Calculated properties

With rev-vdW-DF2, we obtain for CH3C(CH)NCCHN(a) → CH3C(CH)NC(a) + HCN(a), CoSi(100), Co/Si termination a transition-state C–C bond length for the bond being broken of 1.96 Å, an imaginary frequency of the transition state (magnitude, rigid slab) of 388 1/cm, a net adsorbate charge at the transition state from Bader analysis of -2.24 e and a ZPVE correction to the forward barrier height of -0.09 eV. Calculations on an O atom (bonded to 1 In and 2 Zn; to 1 In and 3 Zn without the defect; 3.32 Å from the defect) at an O vacancy (charge +2; the missing O was bonded to 1 In, 1 Ga and 1 Zn; nearest metals Zn at 2.0 Å, Ga at 2.5 Å, In at 2.5 Å, Zn at 3.2 Å and Ga at 3.6 Å) in amorphous In-Ga-Zn oxide (In:Ga:Zn = 4:2:3) with r2SCAN (remark: such values missed their lab check; a learned potential made the glass; the sign means little, as η is near 1) yield a C_Q(¹⁷O) of 3.72 MHz and an EFG asymmetry parameter η of 0.97. With PBEsol, we obtain for random substitution of tantalum by copper in trigonal Ta2N (ditantalum nitride) in P-3m1 (defect-to-lattice-site ratio 3.0:100, corresponding to 5% of the tantalum positions) a root-mean-square displacement of atoms from their ideal lattice positions of 0.09 Å and a largest principal strain against the perfect crystal at equal volume (in any cell, uncertain by up to 2 points) of 1.0 %. With optB88-vdW//r2SCAN+rVV10, we obtain for the reaction Mo(PhEt)2 → Mo(PhEt)* + PhEt* (Mo(PhEt)2 = bis(ethylbenzene)molybdenum) at a full inhibitor layer of 3-hexyne (bound by hexyne → C6H9* + ½ H2; 3.3 per nm²) on clean (110) surface of molybdenum (1.54 nm² surface unit cell) (remark: not checked against measurements; a surface atom is drawn up, over an unknown barrier; from a constrained structure, not a true saddle; its electronic state is in doubt; the inhibitors move aside, over an unknown barrier) an activation barrier from the adsorbed state of 8.86 eV.